Computed values

Calculations on CH3C(C)C(CH2)O* dissociation to CH3C(C)C(CH)O* + H* at the (0001) surface of ruthenium with r²SCAN+rVV10//rev-vdW-DF2 (remark: not checked against measurements) yield a ΔE_r (each adsorbed species calculated separately) of 0.07 eV.
Calculations on the reaction [C4H12NSi]* + Mo(MeCp)(CO)2(NO) → [C4H12NSi]Mo(MeCp)(CO)(NO)* + CO (Mo(MeCp)(CO)2(NO) = dicarbonyl(methylcyclopentadienyl)(nitrosyl)molybdenum) at a full inhibitor layer of bis(dimethylamino)dimethylsilane (bound by SiMe2(NMe2)2 + H* → SiC4H12N* + C2H7N; 1.8 per nm²) on amorphous Al2O3 with 7.2×10¹⁴ OH/cm² (1.11 nm² of surface per supercell) with r²SCAN+rVV10 (remark: not checked against measurements; one patch of a glass that a learned potential made; the slab has a lower form) yield a reaction energy with the products still adsorbed, referenced to the separated reactants of 0.83 eV and a ΔE_r for non-interacting reactants going to non-interacting products of 1.02 eV.